Computed values

r²SCAN gives a Ga atom (bonded to 5 O; to 4 O without the defect; 3.45 Å from the defect) at interstitial H (charge -1; as H on metal; nearest metals Zn at 1.6 Å, Ga at 1.8 Å, Ga at 2.7 Å, Ga at 2.8 Å and Ga at 2.8 Å) in amorphous Ga-Zn oxide (Ga:Zn = 5:1) (remark: not checked against measurements; a learned potential made the glass; usually not the lowest form at this charge; without the cell's charged background, about 0.2 eV higher per unit of positive charge; with the core hole its sign may differ) an initial-state contribution to the Ga 1s binding energy shift from the average over Ga atoms in the defect-free film of -0.24 eV and a Ga 1s binding energy shift without final-state effects, relative to the same atom in the absence of the defect of -0.31 eV.
r²SCAN predicts that a Ga atom (with a share of the trapped electrons; neighbours O at 1.87, 1.90 and 1.92 Å; nearest metal Zn at 2.32 Å; 4.51 Å from the defect) at interstitial H (charge -1; as a hydroxyl; nearest metals Zn at 2.3 Å, Zn at 2.4 Å, Ga at 2.6 Å, Zn at 2.9 Å and Ga at 2.9 Å) in amorphous Ga-Zn oxide (Ga:Zn = 1:1) (remark: not checked against measurements; a learned potential made the glass; metals trap two of the electrons; includes a lasting rearrangement of the glass; without the cell's charged background, about 0.2 eV higher per unit of positive charge; with the core hole its sign may differ) has an initial-state contribution to the Ga 1s binding energy shift from the average over Ga atoms in the defect-free film of -0.08 eV and a Ga 1s binding energy shift without final-state effects, relative to the same atom in the absence of the defect of 0.36 eV.
r²SCAN gives a Ga atom (bonded to 5 O; 3.15 Å from the defect) at an O vacancy holding one H (charge -1; as H on metal; the missing O was bonded to 3 Ga; nearest metals Ga at 1.9 Å, Ga at 2.0 Å, Ga at 2.2 Å, Ga at 3.0 Å and Ga at 3.2 Å) in amorphous Ga2O3 (a-Ga2O3) (remark: not checked against measurements; a learned potential made the glass; metals trap two of the electrons; without the cell's charged background, about 0.2 eV higher per unit of positive charge; with the core hole its sign may differ) an initial-state contribution to the Ga 1s binding energy shift from the average over Ga atoms in the defect-free film of -0.17 eV and a Ga 1s binding energy shift without final-state effects, relative to the same atom in the absence of the defect of 0.10 eV.
r²SCAN predicts that a Ga atom (bonded to 4 O; 3.78 Å from the defect) at an O vacancy (charge 0; the missing O was bonded to 1 In and 2 Ga; nearest metals Ga at 1.5 Å, In at 1.8 Å, Ga at 2.3 Å, Ga at 3.2 Å and Ga at 3.4 Å) in amorphous InGaO_x (In/Ga = 1/5) (remark: not checked against measurements; a learned potential made the glass; with the core hole its sign may differ) has an initial-state contribution to the Ga 1s binding energy shift from the average over Ga atoms in the defect-free film of -0.02 eV and a Ga 1s binding energy shift without final-state effects, relative to the same atom in the absence of the defect of 0.16 eV.
r²SCAN gives a Ga atom (bonded to 4 O; 3.08 Å from the defect) at interstitial H (charge -1; as H on metal; nearest metals Ga at 1.5 Å, Ga at 2.6 Å, Ga at 2.8 Å, Ga at 3.1 Å and Zn at 3.1 Å) in amorphous Ga-Zn oxide (Ga:Zn = 2:1) (remark: not checked against measurements; a learned potential made the glass; usually not the lowest form at this charge; includes a lasting rearrangement of the glass; without the cell's charged background, about 0.2 eV higher per unit of positive charge; with the core hole its sign may differ) an initial-state contribution to the Ga 1s binding energy shift from the average over Ga atoms in the defect-free film of -0.33 eV and a Ga 1s binding energy shift without final-state effects, relative to the same atom in the absence of the defect of 0.02 eV.
r²SCAN predicts that a Ga atom (bonded to 4 O; 3.34 Å from the defect) at interstitial H (charge +1; as a hydroxyl; nearest metals In at 2.5 Å, In at 2.5 Å, In at 2.6 Å, In at 3.1 Å and Ga at 3.3 Å) in amorphous In-Ga-Zn-O (In:Ga:Zn = 3:2:1) (remark: not checked against measurements; a learned potential made the glass; without the cell's charged background, about 0.2 eV higher per unit of positive charge; with the core hole its sign may differ) has an initial-state contribution to the Ga 1s binding energy shift from the average over Ga atoms in the defect-free film of -0.23 eV and a Ga 1s binding energy shift without final-state effects, relative to the same atom in the absence of the defect of 0.02 eV.
r²SCAN gives a Ga atom (bonded to 5 O; 3.60 Å from the defect) at interstitial H (charge -1; as a hydroxyl; nearest metals Ga at 2.4 Å, In at 2.7 Å, Ga at 2.8 Å, Ga at 3.1 Å and Ga at 3.2 Å) in amorphous In-Ga oxide (In:Ga = 1:2) (remark: not checked against measurements; a learned potential made the glass; metals trap two of the electrons, and in HSE06 such forms are almost never as stable as charge +1; includes a lasting rearrangement of the glass; without the cell's charged background, about 0.2 eV higher per unit of positive charge; with the core hole its sign may differ) an initial-state contribution to the Ga 1s binding energy shift from the average over Ga atoms in the defect-free film of -0.14 eV and a Ga 1s binding energy shift without final-state effects, relative to the same atom in the absence of the defect of 0.12 eV.
r²SCAN gives a Ga atom (neighbours O at 1.84, 1.86 and 1.93 Å; H at 1.58 Å; nearest metal In at 2.90 Å; 1.58 Å from the defect) at an O vacancy with one H 6.0 Å away (charge -1; as H on metal; the missing O was bonded to 1 In and 2 Ga; the metals nearest to the vacant site are In at 2.0 Å, Zn at 2.3 Å, Ga at 2.5 Å, Ga at 3.0 Å and In at 3.1 Å) in amorphous In-Ga-Zn-O (In:Ga:Zn = 2:3:1) (remark: not checked against measurements; a learned potential made the glass; it may ionize in a larger cell; metals trap two of the electrons, and in HSE06 such forms are almost never as stable as charge +1; without the cell's charged background, about 0.2 eV higher per unit of positive charge; with the core hole its sign may differ) an initial-state contribution to the Ga 1s binding energy shift from the average over Ga atoms in the defect-free film of 0.29 eV and a Ga 1s binding energy shift without final-state effects, relative to the same atom in the absence of the defect of 0.03 eV.
r²SCAN gives a Ga atom (with a share of the trapped electrons; neighbours O at 1.88, 1.92 and 1.94 Å; nearest metal Ga at 2.56 Å; 1.84 Å from the defect) at an O vacancy holding one H (charge -1; as H on metal; the missing O was bonded to 3 Ga and 1 Zn; nearest metals Ga at 1.5 Å, Ga at 1.8 Å, Zn at 2.2 Å, Ga at 2.4 Å and Zn at 3.4 Å) in amorphous In-Ga-Zn oxide (In:Ga:Zn = 1:4:1) (remark: not checked against measurements; a learned potential made the glass; it may ionize in a larger cell; metals trap two of the electrons, and in HSE06 such forms are almost never as stable as charge +1; without the cell's charged background, about 0.2 eV higher per unit of positive charge; with the core hole its sign may differ) an initial-state contribution to the Ga 1s binding energy shift from the average over Ga atoms in the defect-free film of -0.34 eV and a Ga 1s binding energy shift without final-state effects, relative to the same atom in the absence of the defect of 0.07 eV.
r²SCAN gives a Ga atom (neighbours O at 1.86, 1.87, 1.91 and 2.19 Å; H at 1.66 Å; nearest metal Zn at 3.03 Å; 1.66 Å from the defect) at an O vacancy holding one H (charge -1; as H on metal; the missing O was bonded to 2 In and 1 Zn; nearest metals In at 1.8 Å, In at 1.9 Å, Zn at 2.2 Å, Ga at 2.8 Å and Ga at 3.0 Å) in amorphous InGaZnO4 (remark: not checked against measurements; a learned potential made the glass; the structure isn't a minimum in HSE06; it may ionize in a larger cell; metals trap two of the electrons, and in HSE06 such forms are almost never as stable as charge +1; without the cell's charged background, about 0.2 eV higher per unit of positive charge; with the core hole its sign may differ) an initial-state contribution to the Ga 1s binding energy shift from the average over Ga atoms in the defect-free film of 0.14 eV and a Ga 1s binding energy shift without final-state effects, relative to the same atom in the absence of the defect of -0.42 eV.
r²SCAN predicts that a Ga atom (bonded to 4 O; 3.46 Å from the defect) at an O vacancy (charge +2; the missing O was bonded to 3 In and 1 Zn; nearest metals In at 2.2 Å, In at 2.4 Å, In at 2.4 Å, Zn at 2.9 Å and Ga at 3.5 Å) in amorphous In-Ga-Zn oxide (In:Ga:Zn = 2:1:1) (remark: not checked against measurements; a learned potential made the glass; includes a lasting rearrangement of the glass; without the cell's charged background, about 0.2 eV higher per unit of positive charge; with the core hole its sign may differ) has an initial-state contribution to the Ga 1s binding energy shift from the average over Ga atoms in the defect-free film of -0.55 eV and a Ga 1s binding energy shift without final-state effects, relative to the same atom in the absence of the defect of -0.07 eV.
r²SCAN gives a Ga atom (bonded to 4 O; 3.81 Å from the defect) at an O vacancy holding one H (charge -1; as H on metal; the missing O was bonded to 2 In, 1 Ga and 1 Zn; nearest metals Zn at 1.9 Å, In at 2.3 Å, In at 2.3 Å, Ga at 2.5 Å and In at 3.4 Å) in amorphous In-Ga-Zn-O (In:Ga:Zn = 1:2:1) (remark: not checked against measurements; a learned potential made the glass; it may ionize in a larger cell; metals trap two of the electrons, and in HSE06 such forms are almost never as stable as charge +1; without the cell's charged background, about 0.2 eV higher per unit of positive charge; with the core hole its sign may differ) an initial-state contribution to the Ga 1s binding energy shift from the average over Ga atoms in the defect-free film of -0.56 eV and a Ga 1s binding energy shift without final-state effects, relative to the same atom in the absence of the defect of -0.36 eV.
r²SCAN predicts that a Ga atom (neighbours O at 1.84, 1.88 and 1.92 Å; H at 1.53 Å; nearest metal In at 3.15 Å; 1.53 Å from the defect) at an O vacancy holding two H (charge 0; as two H on metals; the missing O was bonded to 1 In and 2 Ga; nearest metals Ga at 2.0 Å, Ga at 2.1 Å, In at 2.4 Å, In at 2.9 Å and Ga at 3.6 Å) in amorphous InGaO_x (In/Ga = 2/1) (remark: not checked against measurements; a learned potential made the glass; with the core hole its sign may differ) has an initial-state contribution to the Ga 1s binding energy shift from the average over Ga atoms in the defect-free film of 0.10 eV and a Ga 1s binding energy shift without final-state effects, relative to the same atom in the absence of the defect of -0.08 eV.
r²SCAN gives a Ga atom (bonded to 4 O; 3.87 Å from the defect) at an O vacancy holding one H (charge -1; as H on metal; the missing O was bonded to 1 Ga and 2 Zn; nearest metals Ga at 1.8 Å, Zn at 1.9 Å, Zn at 2.5 Å, Ga at 2.9 Å and Zn at 3.4 Å) in amorphous In-Ga-Zn-O (In:Ga:Zn = 1:3:6) (remark: not checked against measurements; a learned potential made the glass; it may ionize in a larger cell; metals trap two of the electrons, and in HSE06 such forms are almost never as stable as charge +1; without the cell's charged background, about 0.2 eV higher per unit of positive charge; with the core hole its sign may differ) an initial-state contribution to the Ga 1s binding energy shift from the average over Ga atoms in the defect-free film of 0.38 eV and a Ga 1s binding energy shift without final-state effects, relative to the same atom in the absence of the defect of 0.03 eV.
r²SCAN gives a Ga atom (neighbours O at 1.81, 1.83 and 1.86 Å; H at 1.64 Å; nearest metal Zn at 2.88 Å; 1.64 Å from the defect) at an O vacancy holding two H (charge +2; as one H on metal and a hydroxyl; the missing O was bonded to 1 Ga and 3 Zn; nearest metals Ga at 1.7 Å, Zn at 2.1 Å, Zn at 2.1 Å, Zn at 2.3 Å and Zn at 3.4 Å) in amorphous GaZnO_x (Ga/Zn = 1/5) (remark: not checked against measurements; a learned potential made the glass; without the cell's charged background, about 0.2 eV higher per unit of positive charge; with the core hole its sign may differ) an initial-state contribution to the Ga 1s binding energy shift from the average over Ga atoms in the defect-free film of 0.32 eV and a Ga 1s binding energy shift without final-state effects, relative to the same atom in the absence of the defect of 0.88 eV.
r²SCAN gives a Ga atom (bonded to 4 O; 3.63 Å from the defect) at interstitial H (charge -1; as H on metal; nearest metals Zn at 1.7 Å, In at 1.9 Å, Zn at 2.5 Å, Ga at 2.9 Å and In at 3.2 Å) in amorphous In-Ga-Zn-O (In:Ga:Zn = 5:1:3) (remark: not checked against measurements; a learned potential made the glass; usually not the lowest form at this charge; without the cell's charged background, about 0.2 eV higher per unit of positive charge; with the core hole its sign may differ) an initial-state contribution to the Ga 1s binding energy shift from the average over Ga atoms in the defect-free film of 0.13 eV and a Ga 1s binding energy shift without final-state effects, relative to the same atom in the absence of the defect of 0.02 eV.
r²SCAN predicts that a Ga atom (bonded to 4 O; 2.47 Å from the defect) at an O vacancy holding two H (charge +2; as one H on metal and a hydroxyl; the missing O was bonded to 4 Zn; nearest metals Zn at 1.9 Å, Zn at 1.9 Å, Zn at 2.0 Å, Zn at 2.0 Å and Ga at 3.6 Å) in amorphous In-Ga-Zn-O (In:Ga:Zn = 5:1:6) (remark: not checked against measurements; a learned potential made the glass; without the cell's charged background, about 0.2 eV higher per unit of positive charge; with the core hole its sign may differ) has an initial-state contribution to the Ga 1s binding energy shift from the average over Ga atoms in the defect-free film of -0.05 eV and a Ga 1s binding energy shift without final-state effects, relative to the same atom in the absence of the defect of 0.13 eV.